According to r²SCAN linear response, VTiF₆ in P312, no. 149 (transition: Curie) has a Curie-Weiss temperature by linear response of 111 K, a magnon bandwidth by linear response of 26 meV and a spin-wave stiffness by linear response of 110 meV Å².

According to DFT-HSE06, Cu₃BS₃ in P6₃, no. 173 has a computed least direct gap of 2.77 eV, a density of 4.32 g/cm³ and an energy above competing phases of 120 meV/atom.

At the r²SCAN+U level, FeCuSiO₄ in I4̄, no. 82 shows a magnetic moment of 0.7 μB/atom.

At the DFT-r2SCAN level, Cu₂La₂BaO₆ in I4/mmm, no. 139 shows a volume of 14 Å³/atom.